When As5B3In2 in Fmm2, #42 (0.5 GPa) is calculated with rev-vdW-DF2, the density of states N(E) averaged over approximately E_F ± 0.2 eV is 0.367 states/eV per atom. When Cd5Te6Zn in P3m1, #156 is calculated with LDA, the hole effective mass m_h* harmonically averaged over directions is 0.163 mₑ. When Al2GaMn2Si in P4mm, #99 is calculated with PBE, the density of states N(E) averaged over approximately E_F ± 0.2 eV is 0.304 states/eV per atom, the spin polarisation in the vicinity of the Fermi level is -2.84 % and the highest spin moment of any atom is 1.941 μ_B. When CdZn5O6 in Cm is calculated with BLYP, the mean atomic volume is 13.5 Å^3/atom.